Relaxed structures from a DFT study of N on O's site near the interface of amorphous Al2O3 on amorphous In3GaZn2O8

They can include metastable forms and reference structures, such as a clean host or a free molecule. Learned potentials proposed many of the starting structures, and made any amorphous part.

A periodic cell (Al52Ga10In30NO157Zn20, charge +1), relaxed in r2SCAN:
270
Lattice="11 0 0 0 11 0 0 0 26.1985" pbc="T T T"
O 7.54 9.476 0.247
O 0.328 10.068 0.209
In 8.228 3.517 0.418
O 5.528 7.157 0.613
In 2.555 3.739 0.654
Zn 6.942 0.244 0.808
Zn 3.599 0.335 0.781
O 9.228 5.181 0.997
Ga 5.725 5.271 1.052
In 3.456 7.446 1.106
In 9.396 9.105 1.085
O 5.978 3.192 1.155
O 1.308 7.734 1.159
O 3.852 5.211 1.426
In 0.092 6.023 1.422
Zn 0.046 2.404 1.632
O 9.178 2.228 1.711
O 3.275 9.665 1.732
O 3.295 2.029 1.918
Zn 1.341 9.717 1.959
O 1.041 3.96 2.269
O 5.854 0.101 2.424
O 9.453 7.484 2.405
O 0.867 0.78 2.57
O 8.862 10.516 2.576
Zn 8.468 5.719 2.712
In 5.334 2.111 2.795
O 6.535 5.633 2.75
O 3.942 7.253 3.163
Zn 4.13 5.179 3.43
Ga 10.331 0.083 3.523
Ga 2.344 1.531 3.478
Zn 8.874 2.72 3.536
O 0.581 6.496 3.608
O 0.251 9.429 3.633
In 4.298 9.446 3.557
O 7.167 1.959 3.933
O 9.451 4.497 4.004
Ga 10.211 7.724 4.113
In 7.275 10.691 4.138
O 4.716 3.514 4.211
O 6.162 8.915 4.219
O 3.559 0.359 4.266
In 0.658 4.42 4.311
Zn 2.32 7.11 4.286
O 10.062 1.505 4.612
In 6.434 6.876 4.567
O 2.659 5.277 4.835
O 1.779 2.562 4.901
O 8.561 7.116 5.009
O 2.954 8.71 5.207
Zn 1.195 9.492 5.368
In 6.318 2.856 5.628
O 8.869 10.157 5.559
O 6.873 4.971 5.675
O 10.873 8.082 5.896
Zn 4.315 0.485 6.035
O 6.356 0.488 5.967
In 8.974 4.981 6.053
In 3.149 3.873 6.198
O 5.148 6.874 6.239
O 0.117 4.816 6.3
In 9.185 1.028 6.472
Zn 1.177 1.591 6.538
O 4.508 2.351 6.616
O 8.151 2.929 6.738
In 8.915 8.393 6.827
O 1.211 10.65 6.865
Zn 0.411 6.538 7.052
In 3.899 8.222 7.084
Zn 5.874 5.444 7.3
O 10.621 1.946 7.571
O 4.324 10.265 7.583
O 9.386 6.407 7.658
O 2.119 2.841 7.766
O 1.806 7.724 7.853
O 7.172 8.71 7.91
In 6.464 10.738 7.96
O 4.195 4.679 8.081
Ga 0.959 9.441 8.199
O 8.387 0.521 8.383
In 3.991 2.509 8.711
In 7.794 2.749 8.823
O 10.209 9.137 8.79
O 5.956 1.685 8.874
O 6.863 4.798 8.905
In 0.408 2.95 9.159
O 4.407 7.976 9.185
Zn 8.671 5.581 9.255
O 9.453 3.825 9.771
Zn 2.32 7.46 9.788
In 6.583 8.126 9.817
O 1.857 9.579 9.821
In 3.998 10.06 9.797
O 3.308 1.025 10.026
In 4.876 5.16 10.031
In 9.334 0.086 10.165
O 6.123 10.173 10.157
Ga 10.197 8.036 10.334
O 10.969 1.278 10.442
O 8.533 7.205 10.396
O 1.848 3.612 10.502
O 0.554 6.859 10.62
O 4.672 3.219 10.739
Zn 1.583 0.285 10.764
O 7.947 1.65 10.829
Zn 5.954 1.52 10.854
O 3.237 6.253 11.028
O 6.048 6.492 11.105
O 9.902 9.514 11.507
Ga 3.117 2.661 11.66
In 1.47 5.266 11.809
In 9.015 3.042 11.866
O 3.832 9.451 11.895
Zn 7.857 6.543 12.162
In 4.523 7.43 12.256
N 2.073 1.17 12.463
O 10.86 3.768 12.489
O 7.958 4.67 12.647
O 5.346 1.21 12.655
O 6.282 8.504 12.707
Zn 5.555 10.31 12.75
O 2.876 4.062 12.898
Ga 0.541 2.004 13.075
O 9.851 1.342 13.209
Ga 9.931 9.078 13.304
O 8.758 7.649 13.532
In 2.583 9.488 13.573
O 2.476 0.543 13.74
O 0.72 5.807 13.829
O 0.667 8.614 13.836
O 3.436 7.54 13.98
Ga 5.879 2.065 14.17
O 5.665 3.918 14.222
Al 10.891 4.333 14.198
Al 7.489 4.281 14.31
O 7.69 2.475 14.437
Zn 3.841 4.495 14.394
In 7.117 8.495 14.603
O 0.809 2.915 14.69
O 6.351 10.45 14.659
Al 0.73 7.173 14.887
O 9.483 10.007 14.869
O 9.39 4.566 15.059
In 9.127 1.131 15.199
O 7.244 5.769 15.369
O 2.999 9.399 15.669
Al 3.621 7.625 15.832
O 5.252 1.593 15.906
O 4.034 5.772 15.921
O 10.222 7.295 15.864
Al 8.936 6.051 15.993
O 5.588 7.709 15.965
O 1.901 6.857 16.13
Al 6.136 0.078 16.272
O 2.979 3.519 16.259
Al 9.781 8.993 16.321
Al 1.189 2.631 16.412
Al 5.742 5.881 16.422
Al 1.944 10.433 16.542
O 8.092 8.453 16.623
O 10.363 2.078 16.682
Al 2.338 5.187 16.691
O 7.815 0.412 16.781
O 2.005 1.122 16.812
Al 4.526 2.876 16.936
O 0.621 4.324 16.974
O 0.323 9.737 16.971
O 5.719 4.195 17.222
Al 9.769 3.614 17.38
O 5.478 9.866 17.386
O 8.865 5.195 17.547
Al 6.539 8.302 17.494
O 8.031 2.904 17.819
O 3.784 7.784 17.848
O 6.59 6.441 17.978
Al 7.246 4.465 18.123
O 2.619 10.277 18.244
Al 7.899 1.246 18.338
O 4.184 2.04 18.436
O 2.502 5.328 18.439
Al 4.118 9.4 18.395
Al 2.528 1.186 18.742
O 1.413 2.602 18.79
Al 0.777 9.639 18.753
Al 2.672 6.981 18.964
Al 1.078 4.393 19.106
O 6.453 0.632 19.168
O 10.191 3.525 19.172
O 1.293 8.026 19.179
O 6.795 8.587 19.249
O 10.108 9.129 19.298
O 9.313 0.908 19.363
O 0.007 5.787 19.441
Al 10.866 1.881 19.534
O 0.792 0.247 19.557
Al 7.175 6.846 19.705
O 7.472 4.772 19.872
Al 10.619 7.46 19.931
Al 5.062 1.583 19.969
Al 9.4 5.068 19.956
O 8.887 6.843 20.043
O 4.504 9.39 20.162
Al 6.351 10.033 20.316
Al 9.431 10.395 20.292
O 3.332 0.927 20.405
O 3.398 6.812 20.554
O 1.804 4.342 20.901
O 5.894 6.426 20.875
O 5.891 2.868 20.966
O 7.933 10.256 21.099
O 0.41 1.94 21.271
Al 6.102 4.669 21.328
Al 4.792 7.793 21.328
O 5.534 0.402 21.388
Al 0.925 0.232 21.501
O 2.045 9.857 21.536
Al 3.762 10.527 21.498
O 9.811 4.662 21.629
O 0.111 7.462 21.637
Al 2.909 5.526 21.652
O 10.384 10.437 21.749
O 6.136 8.817 21.974
Al 1.337 3.128 22.1
O 4.328 4.601 22.201
Al 6.481 1.708 22.315
Al 1.665 8.187 22.403
Al 0.073 5.782 22.539
O 3.583 8.303 22.596
O 8.144 2.31 22.692
Al 7.511 9.599 22.685
O 7.149 4.877 22.829
O 1.849 6.331 22.809
O 2.733 2.445 23.006
Al 8.79 4.122 22.982
O 0.602 4.075 23.344
O 3.947 10.942 23.303
O 0.997 0.457 23.43
Al 10.4 10.008 23.445
Al 4.112 3.431 23.52
O 8.935 8.911 23.482
O 6.98 0.103 23.573
O 5.555 2.417 23.688
O 9.763 5.896 23.769
Al 2.627 0.897 23.897
O 0.71 8.836 23.866
O 4.955 6.442 24.058
Al 6.502 5.769 24.24
Al 4.095 7.91 24.224
Al 8.532 1.54 24.27
Al 9.191 7.385 24.432
Al 5.373 10.808 24.364
O 9.806 0.336 24.571
O 9.313 3.365 24.604
O 5.338 9.102 24.826
O 7.498 7.122 24.851
Al 0.041 3.855 24.981
O 3.972 3.395 25.301
O 2.767 8.039 25.35
Al 0.504 0.609 25.373
O 2.322 0.623 25.568
Al 5.657 2.597 25.594
O 6.548 4.604 25.573
Al 0.978 8.412 25.63
O 7.432 1.791 25.654
O 5.157 0.776 25.836
O 10.224 7.772 25.798
Al 6.502 8.22 25.842
O 0.431 2.333 25.865
O 0.998 4.958 25.973

A periodic cell (Al52Ga10In30NO157Zn20, charge +1), relaxed in r2SCAN:
270
Lattice="11 0 0 0 11 0 0 0 26.1985" pbc="T T T"
O 0.33 10.068 0.216
O 7.534 9.472 0.252
In 8.247 3.513 0.395
In 2.551 3.738 0.644
O 5.543 7.159 0.642
Zn 6.923 0.228 0.822
Zn 3.597 0.331 0.776
O 9.224 5.174 1.031
Ga 5.723 5.264 1.052
In 3.467 7.452 1.117
In 9.389 9.112 1.084
O 5.97 3.187 1.156
O 1.315 7.732 1.172
O 3.845 5.211 1.43
In 0.08 6.038 1.419
Zn 0.035 2.435 1.628
O 9.168 2.24 1.734
O 3.258 9.673 1.753
O 3.274 2.029 1.923
Zn 1.322 9.718 1.965
O 1.034 3.979 2.291
O 5.821 0.108 2.441
O 9.428 7.493 2.413
O 0.839 0.805 2.577
O 8.822 10.52 2.585
Zn 8.438 5.731 2.72
In 5.319 2.119 2.787
O 6.508 5.614 2.769
O 3.926 7.25 3.192
Zn 4.082 5.161 3.428
Ga 10.298 0.115 3.499
Ga 2.314 1.555 3.483
Zn 8.841 2.724 3.552
O 0.546 6.52 3.642
O 0.207 9.45 3.632
In 4.257 9.468 3.584
O 7.136 1.955 3.973
O 9.407 4.503 4.036
Ga 10.161 7.742 4.125
O 4.66 3.491 4.211
O 6.121 8.925 4.223
In 7.225 10.7 4.162
O 3.481 0.362 4.308
In 0.609 4.444 4.323
Zn 2.298 7.115 4.306
O 10.02 1.497 4.641
In 6.363 6.884 4.558
O 1.73 2.577 4.92
O 2.627 5.279 4.852
O 8.499 7.129 5.012
O 2.919 8.723 5.237
Zn 1.151 9.5 5.354
In 6.25 2.879 5.631
O 8.766 10.179 5.614
O 6.794 4.993 5.685
O 10.799 8.118 5.914
O 6.229 0.472 5.999
Zn 4.212 0.532 6.083
In 8.906 4.994 6.066
In 3.065 3.866 6.221
O 0.077 4.82 6.333
O 5.132 6.963 6.287
In 9.101 1.054 6.496
Zn 1.089 1.575 6.513
O 4.467 2.398 6.669
O 8.062 2.948 6.77
In 8.806 8.407 6.837
O 1.163 10.651 6.856
Zn 0.333 6.563 7.048
In 3.846 8.286 7.128
Zn 5.797 5.484 7.305
O 10.567 1.949 7.574
O 9.302 6.428 7.657
O 4.165 10.366 7.719
O 2.081 2.739 7.814
O 1.738 7.75 7.853
O 7.104 8.759 7.998
In 6.329 10.756 8.008
O 4.084 4.731 8.076
Ga 0.865 9.441 8.169
O 8.236 0.592 8.397
In 3.914 2.593 8.764
O 10.11 9.18 8.765
In 7.677 2.781 8.862
O 6.756 4.812 8.909
O 5.791 1.681 8.991
In 0.326 3.013 9.148
O 4.331 8.014 9.219
Zn 8.581 5.595 9.254
O 9.38 3.848 9.706
Zn 2.234 7.473 9.771
O 1.742 9.604 9.825
In 6.503 8.159 9.91
In 3.871 10.066 9.941
In 4.752 5.253 10.017
In 9.117 0.088 10.182
O 6.001 10.2 10.216
Ga 10.094 8.077 10.304
O 2.914 1.021 10.425
O 10.73 1.352 10.426
O 1.787 3.829 10.401
O 8.451 7.223 10.395
O 0.461 6.929 10.581
O 4.542 3.279 10.722
Zn 1.121 0.166 10.765
O 7.872 1.71 10.873
Zn 5.893 1.661 10.97
O 3.152 6.343 11.041
O 5.984 6.472 11.137
O 9.885 9.562 11.493
Ga 2.939 2.989 11.67
In 9.188 2.966 11.846
In 1.334 5.424 11.848
N 2.524 1.148 12.043
O 3.769 9.443 11.992
Zn 7.856 6.425 12.147
In 4.493 7.404 12.335
O 10.857 3.955 12.386
O 7.949 4.564 12.577
O 5.377 1.181 12.712
O 6.268 8.507 12.684
Zn 5.571 10.299 12.773
O 2.893 4.305 12.898
O 10.024 1.343 13.205
Ga 9.943 8.987 13.286
Ga 0.852 1.416 13.374
O 8.737 7.588 13.472
In 2.514 9.458 13.63
O 0.652 8.426 13.723
O 0.793 5.72 13.954
O 3.405 7.506 14.025
Al 10.96 4.209 14.116
Ga 5.936 2.032 14.206
O 5.704 3.878 14.222
Al 7.547 4.225 14.264
O 7.751 2.414 14.398
Zn 3.896 4.505 14.428
O 1.452 0.05 14.459
O 0.995 2.838 14.564
In 7.154 8.486 14.59
O 6.377 10.436 14.663
O 9.447 9.941 14.808
Al 0.748 7.119 14.936
O 9.443 4.485 14.987
In 9.172 1.072 15.171
O 7.296 5.725 15.328
O 3.064 9.394 15.7
O 10.21 7.278 15.85
O 5.286 1.569 15.922
O 4.071 5.784 15.947
Al 8.997 5.967 15.925
Al 3.646 7.638 15.873
O 5.632 7.695 15.943
O 3.046 3.53 16.216
O 1.922 6.874 16.193
Al 1.849 10.569 16.224
Al 6.175 0.052 16.283
Al 1.256 2.642 16.342
Al 9.777 8.985 16.311
Al 5.796 5.873 16.401
O 10.428 2.083 16.582
O 8.088 8.501 16.617
Al 2.37 5.186 16.688
O 7.859 0.402 16.77
O 2.068 1.18 16.854
Al 4.573 2.877 16.934
O 0.673 4.299 16.897
O 0.314 9.765 16.893
O 5.777 4.184 17.197
Al 9.827 3.584 17.354
O 5.503 9.857 17.392
O 8.922 5.164 17.498
Al 6.551 8.295 17.491
O 8.085 2.887 17.796
O 3.843 7.773 17.856
O 6.645 6.427 17.956
Al 7.304 4.455 18.097
O 2.605 10.298 18.191
Al 7.935 1.237 18.327
Al 4.089 9.426 18.347
O 4.222 2.064 18.434
O 2.536 5.305 18.439
Al 0.849 9.655 18.645
Al 2.559 1.173 18.698
O 1.455 2.601 18.848
Al 2.704 6.972 18.944
Al 1.138 4.375 19.149
O 1.333 8.031 19.136
O 6.482 0.635 19.152
O 10.23 3.515 19.153
O 6.828 8.571 19.245
O 10.155 9.121 19.234
O 9.345 0.906 19.351
O 0.058 5.772 19.434
Al 10.905 1.873 19.546
O 0.796 0.226 19.56
Al 7.219 6.835 19.685
O 7.515 4.766 19.852
Al 9.445 5.061 19.943
Al 10.673 7.466 19.889
Al 5.087 1.586 19.952
O 8.935 6.835 20.015
O 4.527 9.395 20.136
Al 9.482 10.371 20.25
Al 6.38 10.029 20.283
O 3.366 0.921 20.383
O 3.42 6.803 20.545
O 1.833 4.341 20.929
O 5.928 6.426 20.86
O 5.91 2.878 20.958
O 7.973 10.24 21.064
O 0.426 1.921 21.29
Al 6.129 4.674 21.316
Al 4.816 7.802 21.292
O 5.572 0.407 21.378
Al 0.946 0.206 21.466
Al 3.796 10.533 21.472
O 9.835 4.652 21.625
O 0.155 7.455 21.606
O 2.087 9.855 21.554
Al 2.938 5.534 21.666
O 10.409 10.406 21.731
O 6.154 8.824 21.966
Al 1.358 3.112 22.109
O 4.354 4.603 22.216
Al 6.491 1.722 22.296
Al 1.692 8.179 22.395
Al 0.098 5.782 22.526
O 3.612 8.268 22.591
O 8.156 2.302 22.691
Al 7.547 9.597 22.652
O 7.171 4.872 22.827
O 1.869 6.326 22.823
O 2.751 2.421 23.011
Al 8.809 4.102 22.972
O 0.622 4.064 23.347
O 3.976 10.93 23.292
O 0.998 0.427 23.44
Al 10.432 10.008 23.433
Al 4.125 3.418 23.519
O 8.958 8.909 23.477
O 7.022 0.096 23.579
O 5.572 2.406 23.689
O 9.798 5.905 23.763
Al 2.636 0.862 23.884
O 0.723 8.814 23.867
O 4.971 6.425 24.115
Al 6.525 5.757 24.243
Al 4.107 7.895 24.224
Al 8.498 1.48 24.256
Al 9.213 7.388 24.426
Al 5.397 10.794 24.354
O 9.81 0.324 24.572
O 9.318 3.372 24.608
O 5.349 9.091 24.826
O 7.521 7.112 24.857
Al 0.045 3.853 24.974
O 3.984 3.388 25.304
Al 0.509 0.608 25.366
O 2.782 8.041 25.363
O 2.329 0.615 25.562
Al 5.663 2.583 25.595
O 6.567 4.598 25.584
Al 0.989 8.407 25.631
O 7.437 1.78 25.663
O 5.165 0.759 25.835
O 10.232 7.766 25.813
Al 6.509 8.204 25.838
O 0.438 2.333 25.872
O 0.991 4.954 25.983

A periodic cell (Al52Ga10In30NO157Zn20, charge +2, net moment 1 μB), relaxed in r2SCAN:
270
Lattice="11 0 0 0 11 0 0 0 26.1985" pbc="T T T"
O 7.532 9.482 0.247
O 0.296 10.077 0.217
In 8.221 3.504 0.424
O 5.53 7.172 0.618
In 2.554 3.752 0.659
Zn 6.901 0.237 0.797
Zn 3.557 0.351 0.757
O 9.229 5.167 0.993
Ga 5.726 5.285 1.047
In 3.453 7.458 1.091
O 1.305 7.744 1.146
In 9.388 9.117 1.081
O 5.973 3.182 1.161
O 3.855 5.218 1.43
In 0.087 6.034 1.395
Zn 0.045 2.41 1.629
O 9.179 2.221 1.726
O 3.265 9.681 1.722
O 3.287 2.028 1.923
Zn 1.332 9.72 1.952
O 1.049 3.956 2.27
O 5.856 0.093 2.441
O 9.465 7.482 2.385
O 0.864 0.794 2.594
O 8.873 10.506 2.618
Zn 8.471 5.719 2.698
In 5.326 2.106 2.8
O 6.534 5.635 2.755
O 3.965 7.27 3.148
Zn 4.151 5.185 3.426
Ga 2.347 1.533 3.494
In 4.327 9.47 3.524
Ga 10.34 0.096 3.551
Zn 8.892 2.708 3.554
O 0.596 6.495 3.593
O 0.256 9.434 3.626
O 7.171 1.958 3.932
O 9.466 4.497 3.992
Ga 10.228 7.725 4.09
O 4.712 3.509 4.235
In 7.297 10.708 4.162
O 3.589 0.378 4.272
In 0.67 4.427 4.307
Zn 2.341 7.118 4.261
O 6.17 8.946 4.258
In 6.446 6.899 4.549
O 10.074 1.507 4.673
O 2.665 5.284 4.827
O 1.783 2.552 4.939
O 8.571 7.125 4.986
O 2.99 8.715 5.192
Zn 1.228 9.488 5.332
In 6.344 2.838 5.633
O 8.887 10.185 5.613
O 6.885 4.947 5.667
O 10.909 8.072 5.868
Zn 4.34 0.467 6.042
O 6.392 0.524 6.016
In 8.982 5.006 6.016
In 3.176 3.855 6.159
O 5.171 6.883 6.225
O 0.122 4.779 6.319
In 9.236 1.022 6.556
Zn 1.206 1.579 6.592
O 4.518 2.337 6.641
O 8.215 2.925 6.753
In 8.951 8.412 6.825
O 1.299 10.634 6.835
Zn 0.428 6.531 7.02
In 3.918 8.234 7.065
Zn 5.875 5.442 7.264
O 9.385 6.424 7.599
O 4.357 10.276 7.613
O 10.708 1.729 7.799
O 2.113 2.895 7.806
O 1.832 7.704 7.845
O 7.178 8.738 7.881
O 4.195 4.681 8.044
In 6.484 10.757 8.003
Ga 0.965 9.413 8.145
O 8.378 0.589 8.502
In 3.999 2.515 8.71
O 10.233 9.062 8.684
In 7.764 2.808 8.804
O 6.854 4.815 8.891
O 5.946 1.705 8.951
In 0.407 3.085 9.152
Zn 8.6 5.72 9.182
O 4.396 7.96 9.165
O 9.486 3.991 9.671
Zn 2.271 7.46 9.781
In 6.577 8.12 9.76
O 1.84 9.634 9.791
In 4.002 10.047 9.815
O 3.277 1.029 10.028
In 4.799 5.255 9.962
O 6.128 10.144 10.204
In 9.275 0.278 10.332
Ga 10.171 8.126 10.331
O 8.516 7.261 10.398
Zn 1.524 0.421 10.502
O 1.708 3.756 10.617
O 10.956 1.456 10.738
O 4.601 3.305 10.732
O 0.523 6.935 10.669
Zn 5.952 1.666 10.91
O 7.97 1.938 10.895
O 3.191 6.285 11.04
O 6.032 6.504 11.042
O 9.895 9.619 11.427
Ga 3.053 2.886 11.679
In 8.915 3.581 11.69
In 1.408 5.407 11.94
O 3.884 9.432 11.912
Zn 7.837 6.843 12.261
In 4.561 7.387 12.266
N 2.148 1.336 12.508
O 5.508 1.142 12.657
O 10.643 3.563 12.739
Zn 5.662 10.234 12.692
O 7.972 4.963 12.829
O 6.337 8.386 12.802
Ga 0.298 1.795 12.914
O 2.849 4.183 12.983
O 10.125 0.47 13.397
O 2.723 0.579 13.427
Ga 9.993 9.497 13.369
O 8.896 7.936 13.492
In 2.577 9.42 13.536
O 0.539 5.723 13.847
O 3.42 7.493 13.932
O 0.654 8.678 13.867
Ga 6.084 1.936 14.189
O 5.806 3.787 14.255
O 7.912 2.395 14.358
Al 7.6 4.248 14.429
Zn 3.993 4.361 14.414
Al 10.957 4.168 14.541
O 0.69 2.511 14.649
In 7.276 8.563 14.679
O 6.393 10.457 14.669
Al 0.657 7.152 14.847
O 9.336 9.88 15.172
In 9.236 1.007 15.32
O 9.337 4.423 15.367
O 7.254 5.724 15.465
O 3.079 9.421 15.59
Al 3.639 7.605 15.776
O 5.321 1.56 15.907
O 4.05 5.749 15.871
O 10.26 7.207 15.944
O 1.926 6.877 16.02
O 5.617 7.689 15.958
O 3.038 3.456 16.181
Al 8.85 6.147 16.212
Al 6.142 0.035 16.304
Al 1.228 2.551 16.378
O 0.683 4.347 16.365
Al 5.725 5.86 16.439
Al 2.342 5.168 16.543
Al 9.826 8.859 16.508
Al 1.999 10.353 16.543
O 7.798 0.38 16.842
O 2.05 1.046 16.769
O 10.378 2.047 16.818
O 8.151 8.121 16.752
Al 4.547 2.826 16.919
O 0.403 9.654 16.976
O 5.677 4.175 17.242
Al 9.611 3.611 17.259
O 5.497 9.807 17.396
Al 6.515 8.219 17.525
O 8.83 5.221 17.73
O 7.959 2.909 17.811
O 3.763 7.747 17.813
O 6.502 6.387 18.046
Al 7.163 4.467 18.192
O 2.655 10.233 18.24
O 2.375 5.299 18.314
Al 7.851 1.25 18.364
O 4.179 2.005 18.419
Al 4.135 9.343 18.402
O 1.423 2.649 18.603
Al 2.524 1.171 18.698
Al 0.821 9.627 18.752
Al 2.636 6.93 18.911
O 10.232 3.56 19.049
O 6.418 0.619 19.182
Al 1.094 4.376 19.209
O 1.29 8.009 19.192
O 10.101 9.137 19.224
O 9.29 0.918 19.349
O 6.766 8.559 19.27
O 0.812 0.278 19.45
Al 10.851 1.883 19.368
O 0.032 5.789 19.466
Al 7.155 6.83 19.754
O 7.434 4.759 19.926
Al 9.384 5.073 19.867
Al 10.607 7.465 19.928
Al 5.029 1.575 19.976
O 8.879 6.85 20.017
O 4.484 9.37 20.166
Al 6.325 10.018 20.329
Al 9.403 10.392 20.251
O 3.288 0.934 20.396
O 3.399 6.757 20.493
O 1.85 4.297 20.888
O 5.882 6.422 20.925
O 5.856 2.857 20.973
O 0.427 1.969 21.134
O 7.92 10.246 21.085
Al 4.769 7.785 21.314
Al 0.924 0.263 21.424
O 5.496 0.393 21.388
Al 6.083 4.656 21.357
O 2.019 9.855 21.486
Al 3.735 10.526 21.482
O 9.788 4.663 21.57
Al 2.912 5.522 21.649
O 0.063 7.497 21.636
O 10.39 10.447 21.678
O 6.112 8.822 21.972
Al 1.315 3.1 22.088
O 4.318 4.601 22.224
Al 6.461 1.696 22.318
Al 1.633 8.194 22.381
Al 0.028 5.787 22.497
O 3.546 8.27 22.572
O 8.127 2.308 22.676
Al 7.496 9.599 22.679
O 7.135 4.865 22.846
O 1.803 6.322 22.755
O 2.716 2.448 23.006
Al 8.783 4.126 22.952
O 0.966 0.494 23.349
O 0.559 4.059 23.309
O 3.91 10.922 23.291
Al 10.403 10.037 23.387
Al 4.096 3.423 23.53
O 8.939 8.928 23.455
O 6.954 0.103 23.557
O 5.535 2.402 23.693
O 9.733 5.899 23.732
O 0.71 8.873 23.849
Al 2.589 0.887 23.866
O 4.945 6.446 24.077
Al 6.496 5.773 24.247
Al 4.081 7.913 24.209
Al 8.526 1.559 24.261
Al 5.345 10.811 24.348
Al 9.185 7.399 24.406
O 9.799 0.344 24.539
O 9.296 3.367 24.59
O 7.492 7.139 24.834
O 5.322 9.106 24.815
Al 0.027 3.849 24.963
O 3.963 3.39 25.311
O 2.752 8.043 25.334
Al 0.466 0.611 25.373
O 2.279 0.596 25.533
O 7.422 1.787 25.65
Al 5.645 2.59 25.599
O 6.544 4.615 25.588
Al 0.966 8.425 25.614
O 5.135 0.769 25.834
O 10.221 7.772 25.776
Al 6.493 8.229 25.829
O 0.406 2.331 25.86
O 0.991 4.949 25.957
